With HSE06, we obtain for Tc on the Ga site in zinc-blende gallium monophosphide (net magnetization 1 μB (q = +1), 0 μB (q = 0)) a trap level E_t − E_v (0/+) of 0.24 eV and a trap depth E_c − E_t (0/+) of 2.02 eV.